Formula & System & Method & Remark & Result \\
\hline
adsorbate-free W (110) facet & O atom (bonded to H and C, and to W of the surface) of intact adsorbed CF3COOH, at a coverage of 0.88/nm² & RPBE ΔSCF on r2SCAN+rVV10 geometries & not checked against measurements & O 1s CLS with the bare substrate's work function added, vs. gaseous CF₃COOH (O site bonded to H and C) -2.98 eV \\
amorphous In-Ga-Zn-O (In:Ga:Zn = 10:1:1) & O atom (neighbours Ga at 1.86 Å (which has 4 O), In at 2.03 Å (5 O), In at 2.10 Å (6 O)), defect-free quenched configuration #7 & HSE06 ΔSCF on r2SCAN geometries & not checked against measurements; a learned potential made the glass & O 1s BE shift vs. mean O BE of the defect-free film 0.18 eV \\
amorphous In-Ga-Zn-O (In:Ga:Zn = 1:3:6) & hydroxyl's O at interstitial H (charge +1) & r2SCAN ΔSCF & a learned potential made the glass; without the cell's charged background, about 0.2 eV higher per unit of positive charge; some sites aren't minima in HSE06; some sites include a lasting rearrangement of the glass & O 1s core-level binding energy shift relative to the O average in the defect-free film, averaged over the 6 sites bonded to 1 In and 2 Zn 1.17 eV; average O 1s binding energy shift of the 8 O atoms coordinated by 3 Zn, with respect to the O average in the defect-free film 1.57 eV \\
Al₂O₃/Si(001) stack & O atom (bonded to 1 Si at 1.80 Å and 2 Al at 1.84 to 1.95 Å; 1.8 Å from the defect's centre; 1.6 Å into the amorphous Al2O3 from the interface) at a Si dangling bond (backed by two Si and one O) (charge +1; 0.1 Å into the Si from the interface) in a stack & HSE06 ΔSCF & atoms' shifts narrowly missed their lab check; one small model of the interface & O 1s core-level shift relative to the same atom in the defect-free structure 2.32 eV \\